hybrid DFT (HSE06) predicts that Au3AsTe4 (I-42m, #121) (+2.25% (001) biaxial strain) has a calculated E_gap of 0.0 eV.